Simulation summary

Calculations on the cubic TiN(100)/cubic ZnS(110) interface with r²SCAN+rVV10 (remark: this method failed a lab check: work of separation) yield a work of interfacial separation of 0.616 J m⁻². With r²SCAN+rVV10 with HSE06 band edges, we obtain for I4/mmm Ca4Bi2O(001) on F-43m BeSe(110) a band offset VBM(Ca4Bi2O) − VBM(BeSe) of 2.62 eV and a band offset CBM(Ca4Bi2O) − CBM(BeSe) of 0.209 eV. With r²SCAN+rVV10 with HSE06 band edges, we obtain for cubic ZrO2(111) on monoclinic HgCdO2(100) a band offset VBM(ZrO2) − VBM(HgCdO2) of -0.802 eV and a band offset CBM(ZrO2) − CBM(HgCdO2) of 2.34 eV. With r²SCAN+rVV10, we obtain for the TiSi2(010) [Cmcm]/tetragonal SnF4(001) interface (remark: this method failed a lab check: work of separation) a work of interfacial separation of 2.15 J m⁻².